Calculated properties

Formula, Space group, System, Theory, Result
ZrHf4Se10, P-3m1, "(0001) biaxial strain, ε∥ = +2.4%, ε⊥ = 0", optB88-vdW, electron effective mass 0.56 m_e
MoMnN2, P63/mmc, -, DFT (LDA), volume 8.8 Å³/atom